HgLi₂SiSe₄ in Aem2 was studied in PBEsol, where its atomic volume equals 23.9 Å³/atom.